DFT results

RPBE//rev-vdW-DF2 run on elementary step CH₃F* + * → CH₃* + F* on Mo₅Si₃(110) with Si termination (remark: a structure isn't fully relaxed) finished: transition-state level on the energy profile, with the gas-phase reactant as zero = 1.02 eV